Computed values

Calculations on the reaction [C4H10N]* + HfCp(NMe2)3 → NMe2* + [C4H10N]Hf(C5H5)(NMe2)2 (HfCp(NMe2)3 = (cyclopentadienyl)tris(dimethylamido)hafnium) at a full inhibitor layer of butylamine (bound by BuNH2 + OH* → C4H10N* + H2O; 4.2 per nm²), less one molecule per cell, on amorphous HfO2 with 6.7 OH/nm² (lateral cell area 1.19 nm², under 10 Pa of gas) with transition-state theory on HSE06-D3(BJ)//r2SCAN+rVV10 (remark: not checked against measurements; from a constrained structure, not a true saddle; one patch of a glass that a learned potential made; the constraint may raise the top; with estimated vibrations) yield an Arrhenius activation energy of the surface reaction starting from the adsorbed state at 250 °C of 1.46 eV, a log10 of the first-order rate constant for reaction of the adsorbed species, in s⁻¹, at 250 °C of -6.0 and a log10 of the probability of reaction per gas-surface collision at 250 °C of -18.0.

With transition-state theory on r2SCAN+rVV10, we obtain for the reaction [CH3O3S]* + MoCl5 → Cl* + [CH3O3S]MoCl4 at a full inhibitor layer of methanesulfonic acid (bound by MeSO3H + OH* → CH3SO3* + H2O; 3.6 per nm²) on amorphous Al2O3 with 7.2 OH/nm² (lateral cell area 1.11 nm², under 10 Pa of gas) (remark: not checked against measurements; from a constrained structure, not a true saddle; one patch of a glass that a learned potential made; the slab has a lower form; the true top may be higher; with estimated vibrations) an Arrhenius activation energy of the surface reaction starting from the adsorbed state at 400 °C of 1.39 eV, a log10 of the prefactor of the reaction from the adsorbed state in s⁻¹ at 400 °C of 13.2, a log10 of the first-order rate constant for reaction of the adsorbed species, in s⁻¹, at 400 °C of 2.8 and a log10 of the probability of reaction per gas-surface collision at 400 °C of -8.8.

With transition-state theory on r2SCAN+rVV10, we obtain for the reaction BCl3 → BCl2* + Cl* (opening one of the surface's Si-O bonds) on dried a-SiO2 substrate with strained Si exposed at the surface and free OH at 1.4 groups/nm² (lateral cell area 1.45 nm², under 10 Pa of gas) (remark: this method missed its lab check on sticking probabilities; one patch of a glass that a learned potential made; the slab has a lower form) an Arrhenius activation energy of the surface reaction starting from the adsorbed state at 250 °C of 0.28 eV, a log10 of the prefactor of the reaction from the adsorbed state in s⁻¹ at 250 °C of 13.3, a log10 of the first-order rate constant for reaction of the adsorbed species, in s⁻¹, at 250 °C of 10.6, a log10 of the backward rate constant (s⁻¹) at 250 °C of -1.2 and a log10 of the site-normalized forward reaction rate in s⁻¹ at 250 °C, treating the reaction as irreversible of 2.8.

With transition-state theory on rev-vdW-DF2//r2SCAN+rVV10, we obtain for the reaction [CH2O3S]H* + RuO4 → [CH2O3S]ORuO2(OH)* at a full inhibitor layer of methanesulfonic acid (bound by MeSO3H + NH2* → CH3SO3* + NH3; 3.4 per nm²) on amorphous Si3N4 with 4.3 NH2 and 4.3 NH per 100 Å² of surface (lateral cell area 1.16 nm², under 10 Pa of gas) (remark: not checked against measurements; an unconfirmed saddle; its edge-sharing tetrahedra may be unusually reactive; one patch of a glass that a learned potential made; the slab has a lower form; with estimated vibrations) an Arrhenius activation energy of the surface reaction starting from the adsorbed state at 250 °C of 1.56 eV, a log10 of the first-order rate constant for reaction of the adsorbed species, in s⁻¹, at 250 °C of -3.7, a log10 of the backward rate constant (s⁻¹) at 250 °C of -4.0 and a log10 of the probability of reaction per gas-surface collision at 250 °C of -16.0.

With transition-state theory on rev-vdW-DF2//r2SCAN+rVV10, we obtain for the reaction [C4H9O3P]H* + Hf(OtBu)4 → [C4H9O3P]Hf(OtBu)3* + tBuOH (Hf(OtBu)4 = tetrakis(tert-butoxo)hafnium) at a full inhibitor layer of butylphosphonic acid (bound by BuPO3H2 → PC4H10O3* + ½ H2; 5.4 per nm²), less one molecule per cell, on Cu(111) (clean surface) (lateral cell area 1.48 nm², under 10 Pa of gas) (remark: not checked against measurements; a higher saddle may lie on the way; an unconfirmed saddle; the reference layer relaxed to a lower form; with estimated vibrations) an Arrhenius activation energy of the surface reaction starting from the adsorbed state at 250 °C of 3.09 eV, a log10 of the first-order rate constant for reaction of the adsorbed species, in s⁻¹, at 250 °C of -17.1 and a log10 of the probability of reaction per gas-surface collision at 250 °C of -32.6.

With transition-state theory on optB88-vdW//r2SCAN+rVV10, we obtain for the reaction [C4H10O3P]H* + Hf(OtBu)4 → [C4H10O3P]Hf(OtBu)3* + tBuOH (Hf(OtBu)4 = tetrakis(tert-butoxo)hafnium) at a full inhibitor layer of butylphosphonic acid (bound by BuPO3H2 → PC4H10O3* + ½ H2; 5.7 per nm²) on Ru(0001) (clean surface) (lateral cell area 1.57 nm², under 10 Pa of gas) (remark: not checked against measurements; from a constrained structure, not a true saddle; its electronic state is in doubt; the reference layer relaxed to a lower form; with estimated vibrations) an Arrhenius activation energy of the surface reaction starting from the adsorbed state at 250 °C of 4.86 eV, a log10 of the first-order rate constant for reaction of the adsorbed species, in s⁻¹, at 250 °C of -35.1 and a log10 of the probability of reaction per gas-surface collision at 250 °C of -45.3.

Calculations on the reaction Mo(NtBu)2(NMe2)2 → Mo(NtBu)2(NMe2)* + NMe2* (Mo(NtBu)2(NMe2)2 = bis(tert-butylimido)bis(dimethylamido)molybdenum) at a full inhibitor layer of butanethiol (bound by BuSH → C4H9* + S* + ½ H2; 2.7 per nm²) on W(110) (clean surface) (lateral cell area 1.48 nm², under 10 Pa of gas) with transition-state theory on rev-vdW-DF2//r2SCAN+rVV10 (remark: not checked against measurements; an unconfirmed saddle; the inhibitors move aside, over an unknown barrier; with estimated vibrations) yield an Arrhenius activation energy of the surface reaction starting from the adsorbed state at 250 °C of 1.62 eV, a log10 of the first-order rate constant for reaction of the adsorbed species, in s⁻¹, at 250 °C of -6.3, a log10 of the backward rate constant (s⁻¹) at 250 °C of 5.4 and a log10 of the site-normalized forward reaction rate in s⁻¹ at 250 °C, treating the reaction as irreversible of -15.9.

With transition-state theory on rev-vdW-DF2//r2SCAN+rVV10, we obtain for the reaction Mo(PhEt)2 → C16H19Mo* + H* (by C-H scission, on the surface's metal atoms; Mo(PhEt)2 = bis(ethylbenzene)molybdenum) on bare TiN(100) (1.16 nm² cell, gas at 10 Pa) (remark: this method missed its lab check on sticking probabilities; crowded by its periodic images) an Arrhenius activation energy of the surface reaction starting from the adsorbed state at 250 °C of 1.06 eV and a log10 of the first-order rate constant for reaction of the adsorbed species, in s⁻¹, at 250 °C of 2.2.

With transition-state theory on optB88-vdW//r2SCAN+rVV10, we obtain for the reaction O-H* + HfCp(OMe)3 → O-Hf(C5H5)(OMe)2* + MeOH (HfCp(OMe)3 = (cyclopentadienyl)trimethoxohafnium) on (0001) surface of wurtzite CoO bearing 5.7 bridging OH groups per square nanometre, representing cobalt native oxide (lateral cell area 1.40 nm², under 10 Pa of gas) (remark: r2SCAN+rVV10 missed its lab check on sticking probabilities; includes a rearrangement of the surface; this method nearly closes the oxide's gap) an Arrhenius activation energy of the surface reaction starting from the adsorbed state at 250 °C of 0.39 eV and a log10 of the first-order rate constant for reaction of the adsorbed species, in s⁻¹, at 250 °C of 10.7.

Calculations on the reaction Hf(NMe2)4 → C8H23HfN4* + H* (by C-H scission; Hf(NMe2)4 = tetrakis(dimethylamido)hafnium) at a full inhibitor layer of pyridine (bound by pyridine → C5H4N* + H*; 3.8 per nm²), less one molecule per cell, on bare C54-TiSi2(001) (1.57 nm² cell, gas at 10 Pa) with transition-state theory on r2SCAN+rVV10 (remark: not checked against measurements; from a constrained structure, not a true saddle; its electronic state is in doubt; the slab has a lower form; with estimated vibrations) yield an Arrhenius activation energy of the surface reaction starting from the adsorbed state at 250 °C of 1.75 eV, a log10 of the prefactor of the reaction from the adsorbed state in s⁻¹ at 250 °C of 8.1, a log10 of the first-order rate constant for reaction of the adsorbed species, in s⁻¹, at 250 °C of -8.8, a log10 of the backward rate constant (s⁻¹) at 250 °C of 2.1 and a log10 of the probability of reaction per gas-surface collision at 250 °C of -19.8.

With transition-state theory on r2SCAN+rVV10, we obtain for the reaction MoCl5 → MoCl4* + Cl* at a full inhibitor layer of pyrrole (bound by pyrrole → C4H4N* + ½ H2; 4.6 per nm²) on bare Mo(110) (1.54 nm² cell, gas at 10 Pa) (remark: not checked against measurements; each molecule is taken to wait as the bound ion; from a constrained structure, not a true saddle; the adsorbed precursor is ionized, so this holds only at about one per cell; the inhibitors move aside, over an unknown barrier; the top may be a constrained point on the way into the layer; with estimated vibrations) an Arrhenius activation energy of the surface reaction starting from the adsorbed state at 400 °C of 1.48 eV, a log10 of the prefactor of the reaction from the adsorbed state in s⁻¹ at 400 °C of 12.4, a log10 of the first-order rate constant for reaction of the adsorbed species, in s⁻¹, at 400 °C of 1.3 and a log10 of the site-normalized forward reaction rate in s⁻¹ at 400 °C, treating the reaction as irreversible of 1.3.

Calculations on the reaction MoCl5 → MoCl4* + Cl* at a full inhibitor layer of acetylacetone (enol) (bound by Hacac + OH* → C5H7O2* + H2O; 3.1 per nm²) on amorphous Ta2O5 with 4.7 OH per nm² (1.27 nm² cell, gas at 10 Pa) with transition-state theory on r2SCAN+rVV10 (remark: not checked against measurements; from a constrained structure, not a true saddle; one patch of a glass that a learned potential made; other bonds change too; the slab has a lower form; with estimated vibrations) yield an Arrhenius activation energy of the surface reaction starting from the adsorbed state at 400 °C of 0.57 eV, a log10 of the prefactor of the reaction from the adsorbed state in s⁻¹ at 400 °C of 13.2, a log10 of the first-order rate constant for reaction of the adsorbed species, in s⁻¹, at 400 °C of 9.0 and a log10 of the site-normalized forward reaction rate in s⁻¹ at 400 °C, treating the reaction as irreversible of 3.1.

With transition-state theory on HSE06-D3(BJ)//r2SCAN+rVV10, we obtain for the reaction N-H* + MoF6 → N-MoF5* + HF on AlN(0001), with NH2 on three in four of the top Al atoms and NH3 on the rest (1.00 nm² cell, gas at 10 Pa) (remark: r2SCAN+rVV10 missed its lab check on sticking probabilities; a lower path may exist; a proton moves first, over the path's highest saddle; includes a surface proton's move; other bonds change too; the polar slab has an unscreened field) an Arrhenius activation energy of the surface reaction starting from the adsorbed state at 250 °C of 0.34 eV and a log10 of the first-order rate constant for reaction of the adsorbed species, in s⁻¹, at 250 °C of 10.1.

With transition-state theory on optB88-vdW//r2SCAN+rVV10, we obtain for the reaction OH* + BuSH → SBu* + H2O (BuSH = butanethiol) on native oxide of tungsten, modeled as amorphous WO3 with 4.1 OH per nm² (lateral cell area 1.46 nm², under 10 Pa of gas) (remark: r2SCAN+rVV10 missed its lab check on sticking probabilities; an upper limit; from a constrained structure, not a true saddle; one patch of a glass that a learned potential made; with estimated vibrations) an Arrhenius activation energy of the surface reaction starting from the adsorbed state at 250 °C of 1.39 eV, a log10 of the first-order rate constant for reaction of the adsorbed species, in s⁻¹, at 250 °C of -0.5 and a log10 of the probability of reaction per gas-surface collision at 250 °C of -9.0.